## VCoSi (space group F-43m), +2% biaxial strain in the (001) plane
PBEsol results
frequency of the lowest Γ-point optical mode (negative values denote imaginary frequencies): 284.7 cm^-1

## TiAl (space group Cmmm)
PBEsol results
remark: doubtful: it relaxed to a cell whose proportions differ from the given one's by over 8%
frequency of the lowest Γ-point optical mode (negative values denote imaginary frequencies): 271.9 cm^-1

## BaSnO2S (space group P4/mmm)
CHGNet 0.3.0 (machine-learned potential) results
frequency of the lowest Γ-point optical mode (negative values denote imaginary frequencies): -166.9 cm^-1

## In6PAs5 (space group P3m1), under biaxial strain of +2.4% in the (0001) plane
PET-OMAD-S (machine-learned potential) results
frequency of the lowest Γ-point optical mode (negative values denote imaginary frequencies): 28.04 cm^-1

## V6SiGe (space group P-6m2)
PET-OMAD-S (machine-learned potential) results
frequency of the lowest Γ-point optical mode (negative values denote imaginary frequencies): -105.8 cm^-1

## CaCdAsBr (space group P-6m2)
MACE-MPA-0 (machine-learned potential) results
frequency of the lowest Γ-point optical mode (negative values denote imaginary frequencies): 26.42 cm^-1

## TaFeSb (space group F-43m), constrained to the VFeSb lattice
r2SCAN results
frequency of the lowest Γ-point optical mode (negative values denote imaginary frequencies): 212.0 cm^-1

## tin ditelluride, atomically thin sheet
r2SCAN results
frequency of the lowest Γ-point optical mode (negative values denote imaginary frequencies): 70.62 cm^-1

## w-BN (space group P63mc), -2.25% biaxial strain in the (0001) plane, other dimensions held
GFN1-xTB (tight binding) results
frequency of the lowest Γ-point optical mode (negative values denote imaginary frequencies): 460.9 cm^-1

## rhombohedral BiFeO3 (space group R3c)
r2SCAN results
frequency of the lowest Γ-point optical mode (negative values denote imaginary frequencies): 81.22 cm^-1

## lithium-intercalated graphite (LiC6)
PET-OMAD-S (machine-learned potential) results
frequency of the lowest Γ-point optical mode (negative values denote imaginary frequencies): 230.9 cm^-1

## ErSc (space group P-6m2)
PET-OMat-S (machine-learned potential) results
frequency of the lowest Γ-point optical mode (negative values denote imaginary frequencies): 101.3 cm^-1

## hexagonal lithium iodide, +2.4% (0001) biaxial strain, out-of-plane dimension fixed
PBE results
frequency of the lowest Γ-point optical mode (negative values denote imaginary frequencies): 34.69 cm^-1
average high-frequency dielectric constant: 3.078
direction-averaged n(0): 1.754
linear birefringence (e-ray index minus o-ray index): 0.014
experiment: unstrained LiI (NaCl type, Fm-3m): refractive index = 1.96 (single crystal, at 470 nm); unstrained LiI (phase not stated): electronic permittivity = 3.8 (4 K)

## HfSeTe, atomically thin sheet
PBEsol results
frequency of the lowest Γ-point optical mode (negative values denote imaginary frequencies): 90.25 cm^-1

## ordered ZnS0.5Se0.5 (space group P3m1), pressure: 1 GPa
Stillinger-Weber (force field) results
frequency of the lowest Γ-point optical mode (negative values denote imaginary frequencies): 57.42 cm^-1

## rock salt calcium selenide, +2.4% uniaxial strain parallel to [111]
PBEsol results
frequency of the lowest Γ-point optical mode (negative values denote imaginary frequencies): 176.3 cm^-1
average high-frequency dielectric constant: 5.819
direction-averaged n(0): 2.412
linear birefringence (e-ray index minus o-ray index): 0.010
experiment: unstrained CaSe (B1, Fm-3m): refractive index = 2.274 (at 589 nm); unstrained CaSe (rock-salt, Fm-3m): electronic permittivity = 5.04